First-principles data

Calculations on Sr5Ag4Al [P4/mmm, #123] with SevenNet-l3i5 (machine-learned potential) yield an E_f of -0.3 eV atom⁻¹.
With r2SCAN, we obtain for TiMoN2 [P3m1, #156] (remark: doubtful: it includes the strain energy of another functional's geometry) an E_f of -1.1 eV atom⁻¹.
With SCAN, we obtain for GaAlN2 [P3m1, #156] (P3m1-type order, 33% pairs of dissimilar atoms) (remark: doubtful: it includes the strain energy of another functional's geometry) an E_f of -1.1 eV atom⁻¹.
Calculations on TiMoS4 [P-6m2] with r2SCAN+D3(BJ) yield an E_f of -1.2 eV atom⁻¹.